Computed values

With optB88-vdW, we obtain for the (110) surface of Pt3PdNi4 in P4mm (9.5 Å film) a net magnetic moment μ of 0.51 μ_B/atom.
Calculations on a cadmium atom occupying a tin lattice site (Cd_Sn) (site 1 of 2) in Ni8AgCu4Sn3 in Pmmm (1 of 6 replaced) with r2SCAN yield an a-axis length of 3.839 Å, a b lattice parameter of 6.928 Å, a unit-cell parameter c of 7.661 Å, an average distance from the dopant site to its 12 nearest neighbors of 2.634 Å and a ΔV_atom/V_atom of -0.189 %.
With SOGGA, we obtain for the (100) surface of MnCoZn2 in I4/mmm (film 3.6 angstroms in thickness) a near-Fermi-level density of states (DOS, window half-width ≈ 0.2 eV) of 0.799 states/eV per atom, a spin polarization near the Fermi level of -28.12 % and a maximum spin magnetic moment on a single atom of 3.680 μB.
Calculations on a selenium atom occupying an oxygen lattice site (Se_O) (3-fold site) in K2Li2RhO4 in C2/m (1 of 16 replaced) with SevenNet-l3i5+D3(BJ) (machine-learned potential) yield a substitution energy E_sub of 2.88 eV.
With PET-OMAD-S (machine-learned potential), we obtain for the (110) surface of Pd2Ag2Al in I4/mmm (film 4.1 angstroms in thickness) a surface formation energy of 1.38 J m⁻².
Calculations on the (001) surface of TlO4Br in Pnma (film 11.4 angstroms in thickness) with PET-MAD-S 1.6 (machine-learned potential) yield a surface formation energy of 0.14 J m⁻².
With PBEsol, we obtain for the (100) surface of LaRhNiSi2 in I-4m2 (film 8.1 angstroms in thickness) a surface formation energy of 1.52 J m⁻².
Calculations on a silicon atom occupying a phosphorus lattice site (Si_P) in Sn3PO4F3 in R3 (1 of 4 replaced) with MACE-MPA-0 (machine-learned potential) yield a substitution energy E_sub of -0.09 eV.
With r2SCAN+D3(BJ)-ATM, we obtain for the (100) surface of Cs3TaO4 in I-42m (9.2 Å film) an ionization energy of 4.61 eV.
Calculations on W7Ni6 in R-3m with r2SCAN yield an average volume per atom of 13.2 Å³/atom.
Calculations on ordered Ta0.5Nb1.5C in Pmn21 with r2SCAN yield a near-Fermi-level density of states (DOS, window half-width ≈ 0.4 eV) of 0.310 states/eV per atom.
With PBEsol+DMFT, we obtain for the (001) surface of RuIr in Pmma (film 4.7 angstroms in thickness) a highest long-lived on-site d-electron moment in the paramagnetic (PM) phase of 0.159 μB, a maximum equal-time d-shell moment of 1.607 μB and a mass enhancement m*/m of 1.127.
With r2SCAN, we obtain for ScHf2Zn9 in C2/m an a-axis length of 8.961 Å, a b lattice parameter of 5.169 Å, a unit-cell parameter c of 8.723 Å, a density ρ of 8.669 g/cm^3, a mean NN distance of 2.637 Å and a conventional unit cell angle β of 110.1 °.
With HSE06, we obtain for Hf4Zn5GaAl6 in Cm (close pair) (remark: doubtful: the average over energy may be far from the value at the Fermi level itself, and can even change the other way) a near-Fermi-level density of states (DOS, window half-width ≈ 0.4 eV) of 0.230 states/eV per atom.
With r2SCAN, we obtain for an iron atom occupying a nickel lattice site (Fe_Ni) in PtNiCu2 in I4/mmm (1 of 8 replaced) (remark: doubtful) an a-axis length of 3.661 Å and a unit-cell parameter c of 7.357 Å.
With HSE06+D3, we obtain for Zr4N4At3I in Fmm2 a mixing energy relative to ZrNAt and ZrNI in the Pmmn structure of -0.088 meV per atom.
Calculations on a gallium atom occupying a cadmium lattice site (Ga_Cd) in ordered Mg0.25Cd0.75Te in P-43m (1 of 12 replaced) with PBEsol (remark: doubtful) yield a total spin magnetic moment of the cell of 0.500 μB and a maximum spin magnetic moment on a single atom of 0.113 μB.
With PBEsol, we obtain for Sc2As in P-62m a near-Fermi-level density of states (DOS, window half-width ≈ 0.4 eV) of 1.104 states/eV per atom.
With r2SCAN, we obtain for a neutral phosphorus interstitial (P_i) in Y4P3Se in I4/mmm (32-atom cell, chemical potentials of the pure elements) a formation enthalpy of 3.40 eV.
With HSE06, we obtain for Ni2AuIn4 in R-3m a computed bandgap of 0.00 eV.
Calculations on a neutral copper monovacancy (V_Cu) (site 2 of 7) in AuCu14Al in Amm2 (48-atom cell, chemical potentials of the pure elements) with PET-OMat-S (machine-learned potential) yield a formation enthalpy of 1.22 eV.
With PBEsol+DMFT, we obtain for Al substituting for Fe in YFe2Ge2 in I4/mmm (1 in 10) a highest long-lived on-site d-electron moment in the paramagnetic (PM) phase of 0.860 μB and a maximum equal-time d-shell moment of 1.911 μB.
With HSE06, we obtain for Mn2Ga2AlIn in Amm2 a near-Fermi-level density of states (DOS, window half-width ≈ 0.4 eV) of 0.348 states/eV per atom, a spin polarization near the Fermi level of -22.59 % and a maximum spin magnetic moment on a single atom of 3.932 μB.
With HISS, we obtain for the (10-10) surface of Y2FeCo3 in P63/mmc (4.4 Å film) (remark: doubtful: the cells may be in different spin or electronic states, so their differences needn't come from the stated change) an E_vac − E_F of 2.83 eV.